Crystal & Symmetry & System & Method & Electron effective mass [m0] \\
\hline
cadmium mercury sulfide CdHgS$_{2}$ & Cm & ε_[100] = -1%, uniaxial & r²SCAN & 0.08 \\